First-principles data

Within transition-state theory on r2SCAN+rVV10, the etch step (*N)2(*NH)SiF + HF(g) → (*N)2SiF2···*NH2 (HF adding across the Si-N back bond (to *NH); biaxially strained by -2%) on (0001) surface of β-Si₃N₄ terminated by NH₂ (6.0 nm⁻²) and NH (6.0 nm⁻²) (1.44 nm² cell) (remark: this method missed its lab check on barriers; a lower path may exist) is found to have a log10(r/s⁻¹) for barrier crossing per vacant site from the gas at 1 Torr and 25 °C of -10.0, a log10(r/s⁻¹) for barrier crossing per vacant site from the gas at 1 Torr and 250 °C of -4.7, a log10(r/s⁻¹) for barrier crossing per vacant site from the gas at 1 Torr and 600 °C of -1.9, a log₁₀ of the surface reaction rate constant k (s⁻¹) from the adsorbed state at 25 °C of -8.5, a log₁₀ of the surface reaction rate constant k (s⁻¹) from the adsorbed state at 250 °C of 0.2 and a log₁₀ of the surface reaction rate constant k (s⁻¹) from the adsorbed state at 600 °C of 4.7.
Mo/N-terminated β-Mo₂N(001) with adsorbed Mo(OH)N was studied in r2SCAN+rVV10//rev-vdW-DF2 (remark: the same calculation in rev-vdW-DF2 missed its lab check), where its formation energy (reference phases: Mo(s), NH₃(g), H₂O(g), H₂(g)) equals -0.61 eV.
Within a mean-field microkinetic model on rev-vdW-DF2 (worse than guessing on published processes), the thermal ALD cycle MoCl₄ / purge / SiH(CH₃)₃ / purge for Mo on Mo(110) (doses: 10 Pa for 2 s then 100 Pa for 10 s, with 5 s purges) (remark: this model missed its lab check; saturation is unsure, as dense layers rebuild the surface; no growth of Mo, with solid C favoured; that may be false, as this functional puts deposition too far uphill) is found to have a net number of Mo atoms deposited per unit area per cycle at 200 °C of 0.00 atoms/nm², a net number of Mo atoms deposited per unit area per cycle at 300 °C of 0.00 atoms/nm² and a net number of Mo atoms deposited per unit area per cycle at 400 °C of 0.00 atoms/nm².
Within HSE06 on r2SCAN geometries, an O atom (bonded to 2 In and 1 Ga; 3.24 Å from the defect) at an O vacancy holding one H (charge -1; as H on metal; the missing O was bonded to 1 In, 2 Ga and 1 Zn; nearest metals Ga at 1.3 Å, In at 1.7 Å, Zn at 2.7 Å, Ga at 3.1 Å and Zn at 3.3 Å) in amorphous In-Ga-Zn oxide (In:Ga:Zn = 2:1:3) (remark: such values missed their lab check; a learned potential made the glass; metals trap two of the electrons, and in HSE06 such forms are almost never as stable as charge +1) is found to have a ¹⁷O quadrupolar coupling constant C_Q of 4.72 MHz.
Within r²SCAN, the Σ67 (776)[1-10] symmetric tilt grain boundary in bcc Ta (remark: this method missed its lab check; may depend on the cell's size) is found to have a γ_GB of 1.45 J/m2 and a ΔV/A of 0.17 Å.
Randomly placed Zr atoms on Al sites in Al3Zr in I4/mmm (D023 structure, 12.0 per 100 lattice sites, or 16% of the Al sites) was studied in GGA-PBEsol, where its DOS at E_F equals 0.54 states/(eV atom).
the Σ3 (11-1)/(-1-15)[1-10] asymmetric tilt grain boundary in fluorite NiSi2 was studied in r²SCAN (remark: not checked against measurements; the cut leaves faces that lie above the crystal's plain ones), where its work of separation per unit area equals 2.46 J/m2.
vacant O site in amorphous In–Ga–Zn oxide (In:Ga:Zn = 1:3:2) (168-atom sample no. 3) was studied in HSE06 (relaxed in HSE06) (remark: a learned potential made the glass; not checked against measurements), where its long-range E_m from the lowest-energy site in the +2 charge state equals 1.35 eV.
Within ωB97X-D3(BJ), gaseous CH2SiH3⁺ (singlet, rearranged, cation of: silylmethyl radical) is found to have an interatomic distance d(Si-C) of 1.810 Å, a smallest C–H separation of 1.093 Å and a smallest Si–H separation of 1.470 Å.
Al(CH₃CH(CH₂)CH₃)2F adsorbed on the Al-terminated γ-TiAl(110) surface was studied in rev-vdW-DF2, where its intra-adsorbate Al–F bond length equals 1.88 Å.
Within harmonic transition-state theory on RPBE//rev-vdW-DF2, the reaction OSiO* → SiO* + O* on Si-terminated Mo3Si(110) is found to have a log10(k_1/s⁻¹), forward step, T = 200 °C of 0.6, a log10(k_1/s⁻¹), forward step, T = 300 °C of 2.8, a log10(k_1/s⁻¹), forward step, T = 400 °C of 4.3 and a lg(k_rev/s⁻¹) at 300 °C, site-normalised, unit coverages of 7.5.
Within HSE, an antimony atom occupying an aluminum lattice site in ordered Sc₀.₁₂₅Al₀.₈₇₅N in Cm (an ordered alloy, on the 2a site with 4 N neighbours at a mean 1.91 Å) is found to have a shortest Sb–N separation, defect charge -2 of 2.17 Å and an off-centre displacement of the Sb atom at charge -2 of 0.41 Å.
Within PBEsol ΔSCF on r2SCAN geometries, C on O's site next to Sn on Hf's site in monoclinic HfO2 in P21/c (charge -2, on the O site with 4 Hf at 2.14 to 2.25 Å, atom: C with 1 Sn at 2.05 Å, 3 Hf at 2.16 to 2.18 Å and 1 O at 2.62 Å, part of the defect) (remark: such values missed their lab check) is found to have a ΔE_B(C 1s) relative to C_i (q = +4) of -11.09 eV.
Within ωB97M-V/C-PCM//B3LYP-D4, aqueous Si–N bond cleavage in SiF₃-NHSiH₃ (Si3N4 cluster model) by H2O with the assistance of NH₃ (3 further explicit waters, etchant at 1 mol/L, associative path) (remark: this method missed its lab check; ωB97M-V's Si-N barriers are far below those from measured etch rates) is found to have a Gibbs free energy of activation ΔG‡ at 25 °C for the greatest climb from the reactants or any previously reached minimum of 33.3 kJ mol⁻¹ and a log10 k (Eyring, per bond, k in s⁻¹, 25 °C, 1 M etchant) of 7.0.
The band of the Si-H stretch of SiH2 bonded to C and Cl (2 modes per cell) at the reacting site after the step SiH2Cl2(g) → SiH2Cl* + Cl* (at the two atoms of one dimer (bare Si and bare C)) on Si(001)-(2×1) surface terminated with hydrogen except at the reaction site (2.4 nm² cell) was studied in GGA-PBEsol (remark: not checked against measurements; the product may have lower forms), where its out-of-plane IR intensity per cell equals 5.0 km/mol.
Within HSE, a defect pair of a carbon atom occupying an aluminum lattice site and a carbon atom occupying an aluminum lattice site in α-alumina (in its lowest form at each charge) (remark: the supercell may bias an open shell's anisotropy; not checked against measurements) is found to have a (+3/+2) charge transition level above the VBM at -1.5% hydrostatic volume change of 0.228 eV, a (+3/+2) charge transition level above the VBM at +1.5% hydrostatic volume change of 0.342 eV, an ε(+3/+2) − E_VBM at -2% biaxial (001) strain of 0.098 eV, an ε(+3/+2) − E_VBM at +2% biaxial (001) strain of 0.285 eV, a (+3/+2) charge transition level above the VBM at -1% strain under uniaxial stress along [100], most favorable defect orientation of 0.240 eV and a (+3/+2) charge transition level above the VBM at +1% strain under uniaxial stress along [100], most favorable defect orientation of 0.274 eV.
N on O's site in a stack of orthorhombic Hf0.5Zr0.5O2 between TiN(111) electrodes with 5.6 more O per nm² (1.3 Å from the electrode's outer plane at interface 2, at a site bonded to 3 Ti + 1 Zr, 6.3×10¹³ per cm²) was studied in GGA-PBEsol (remark: one site in one model), where its number of electrons the electrode gains from the defect, from Bader analysis equals -0.29 and its QTAIM atomic charge of N equals -1.64 e.
Within DD-PBE0 on HSE06 geometries, a defect pair of an aluminum atom occupying a zirconium lattice site and a missing oxygen atom in ordered Hf₀.₅Zr₀.₅O₂ in Pc (polar orthorhombic phase, Hf and Zr in alternate (001) planes, charge +2, spin 1/2, on the O site with 2 Hf and 2 Zr at a mean 2.19 Å, about C1 symmetry, nucleus: Zr with 7 O at 2.04 to 2.51 Å, 2.51 Å from the atom with the most spin) is found to have an e²qQ/h (⁹¹Zr) of -39.5 MHz and a Voronoi spin population of the atom of -0.006 electrons.
Al on Mo's site paired with one Mo vacancy in Al5Mo in R-3c was studied in r²SCAN (remark: this method missed its lab check on diffusion in compounds; uses lower magnetic states in which it wasn't relaxed), where its migration barrier perpendicular to the c axis equals 3.87 eV, its Q⊥c (formation plus migration), stoichiometric crystal at 300 °C equals 5.95 eV, its in-plane (basal) migration barrier E_m (reference: lowest metastable intermediate on the path) equals 3.76 eV, its migration barrier along c equals 4.47 eV, its Q∥c (formation plus migration), stoichiometric crystal at 300 °C equals 6.55 eV and its activation energy for c-axis migration, measured from the lowest-lying metastable configuration on the path equals 4.36 eV.
Within B3LYP-D4/C-PCM, the third transition state in the aqueous cleavage of the Si-N bond of Si(NH2)2F-NHSiH3 (a cluster model of silicon nitride) by F⁻ (3 further explicit waters, etchant at 1 mol/L, associative path; at this point: Si-F forms) is found to have a Si(central)–N(leaving) bond length of 1.764 Å, a magnitude of the unstable-mode frequency of 157 cm-1, a forming Si–F bond distance of 2.309 Å and a ∠(incoming group···central atom–leaving group) of 169 degrees.
YAu₂ in I4/mmm (r2SCAN structure) was studied in LAK + Boltzmann transport with a constant relaxation time (remark: the same calculation in r2SCAN missed its lab check on Hall coefficients for a constant mean free path; the mean Hall coefficient's sign depends on the scattering that is assumed), where its low-field ordinary Hall constant at 295 K for a field applied along the a direction (positive if hole-like) equals -3.07 ×10⁻¹⁰ m³/C, its ordinary Hall coefficient R_0 in the low-field limit (T = 295 K, H ∥ c, negative for electrons) equals 0.920 ×10⁻¹⁰ m³/C and its ordinary Hall coefficient R_0 in the weak-field limit at 295 K, averaged over directions (negative for electron-like carriers) equals -1.74 ×10⁻¹⁰ m³/C.
Within r²SCAN, Pt on Si's site in 4H-SiC in P63mc (in its lowest form at each charge) (remark: not checked against measurements) is found to have a lowest eigenvalue of the elastic dipole tensor in charge state +1, with the Fermi level at the VBM (positive for lattice expansion) of 7.6 eV, an intermediate principal value of the elastic dipole tensor (positive = expansive) for charge state +1, Fermi level at the VBM of 7.6 eV and a largest principal value of the elastic dipole tensor in charge state +1 with the Fermi level at the VBM (positive for lattice expansion) of 11.6 eV.
Within HSE06 on r2SCAN geometries, an In atom (bonded to 5 O; 3.81 Å from the defect) at interstitial H (charge +1; as a hydroxyl; nearest metals Zn at 2.4 Å, Zn at 2.6 Å, In at 2.7 Å, Ga at 3.0 Å and In at 3.0 Å) in amorphous phase of InGaZnO₄ (270 K/ps quench) (remark: such values missed their lab check, which had only other elements; a learned potential made the glass; includes a lasting rearrangement of the glass) is found to have a ¹¹⁵In quadrupolar coupling constant C_Q of 346 MHz.
A missing silicon atom in zircon (ZrSiO₄) (charge -3, spin 1/2, about Cs symmetry, nucleus: Zr with 8 O at 1.91 to 2.37 Å, 4.52 Å from the atom with the most spin) was studied in HSE (remark: this charge is never the stable one), where its Voronoi spin population of the atom equals 0.002 electrons and its d contribution to the site's PAW-sphere spin magnetisation equals 0.001 electrons.